Calculated properties

copper cadmium tin sulphide (Aem2) | DFT-r2SCAN | ΔH<sub>f</sub>: -0.5 eV atom⁻¹
Pd4Ag5 (Immm) | MACE-MPA-0 (machine-learned potential) | ΔH<sub>f</sub>: 0.0 eV atom⁻¹
wolframite-type magnesium molybdate (P2/c) | DFT-PBEsol | ΔH<sub>f</sub>: -2.4 eV atom⁻¹; vs measured: MgMoO4 (C2/m): formation enthalpy -329.9 kcal/mol, or -2.384 eV/atom (298 K)
Hf2Si6C7Ge (R3m) | DFT-PBEsol | ΔH<sub>f</sub>: 0.0 eV atom⁻¹
MgLiP (P4/nmm) | PET-OMat-S (machine-learned potential) | ΔH<sub>f</sub>: -0.7 eV atom⁻¹
Ag<sub>2</sub>BiF<sub>8</sub> (C2/m) | rev-vdW-DF2 | ΔH<sub>f</sub>: -1.6 eV atom⁻¹
MoCr<sub>3</sub>Al<sub>2</sub>C<sub>2</sub> (P3m1) | DFT-HSE06 | ΔH<sub>f</sub>: 0.2 eV atom⁻¹
NbPt6Sn (P4/mmm) | PET-OMat-S (machine-learned potential) | ΔH<sub>f</sub>: -0.5 eV atom⁻¹
NaSnF<sub>2</sub>Cl (P2<sub>1</sub>/m) | MS2 (remark: doubtful: it includes the strain energy of another functional's geometry) | ΔH<sub>f</sub>: -2.1 eV atom⁻¹
Cr6O (P-31m) | DFT-PBEsol | ΔH<sub>f</sub>: -0.1 eV atom⁻¹
Zn<sub>3</sub>Pt<sub>2</sub>Ga<sub>4</sub> (C2/m) | WC (remark: doubtful: it includes the strain energy of another functional's geometry) | ΔH<sub>f</sub>: -0.3 eV atom⁻¹
Y<sub>2</sub>InGa<sub>2</sub>Sb<sub>5</sub> (I4mm) | OFR2 | ΔH<sub>f</sub>: -0.4 eV atom⁻¹
tetragonal Zr2Nb4TaMoGe4 (No. 107) | DFT-r2SCAN | ΔH<sub>f</sub>: -0.5 eV atom⁻¹
HfZrTiPtS8 (P2/m) | SCAN (remark: doubtful: it includes the strain energy of another functional's geometry) | ΔH<sub>f</sub>: -1.4 eV atom⁻¹
RhNi<sub>6</sub>Au (P4/mmm) | DFT-PBEsol | ΔH<sub>f</sub>: 0.0 eV atom⁻¹
ordered Zr<sub>0.5</sub>Ti<sub>0.5</sub>FeIrIn (P-4m2) | DFT-PBEsol | ΔH<sub>f</sub>: -0.4 eV atom⁻¹
VNi (R-3m) | r2SCAN+rVV10 | ΔH<sub>f</sub>: 0.0 eV atom⁻¹
ordered MgMnS<sub>1.5</sub>Te<sub>0.5</sub> (R3m) | MACE-MPA-0+D3(BJ) (machine-learned potential) | ΔH<sub>f</sub>: -0.8 eV atom⁻¹
Si<sub>3</sub>NbHf<sub>2</sub>N<sub>6</sub> (P3m1) | TM (remark: doubtful: it includes the strain energy of another functional's geometry) | ΔH<sub>f</sub>: -0.8 eV atom⁻¹
BaFePtP2 (F222) | DFT-PBEsol | ΔH<sub>f</sub>: -0.8 eV atom⁻¹
Sr<sub>4</sub>Hg<sub>5</sub>La (P4/mmm) | SOGGA | ΔH<sub>f</sub>: -0.6 eV atom⁻¹
BaSrCdLaTe<sub>4</sub> (Imma), Imma ordering, 50% unlike pairs | DFT-HSE06 (remark: doubtful: it includes the strain energy of another functional's geometry) | ΔH<sub>f</sub>: -1.5 eV atom⁻¹
NaLaZr<sub>2</sub>O<sub>6</sub> (P4/mmm) | DFT-r2SCAN | ΔH<sub>f</sub>: -3.5 eV atom⁻¹
TaTiAlMo<sub>5</sub> (I4mm) | DFT-HSE06 | ΔH<sub>f</sub>: 0.0 eV atom⁻¹